1. monoclinic ordered Pt2Ge0.5Si0.5 (C2/m, #12), neutral antisite platinum on the germanium sublattice, 24-atom simulation cell, with respect to the elemental phases: DFT-PBE (remark: doubtful: it includes the strain energy of another functional's geometry) formation energy 2.4 eV
2. trigonal Pd2As (P31m, #157), neutral vacant palladium site (11-fold site), arsenic-rich, 27 atoms/cell: DFT-r2SCAN formation energy 0.0 eV